First-principles data

- La3RhO6 [R-3], (10-11) surface: r²SCAN (remark: may be polar) surface formation energy 1.15 J m⁻²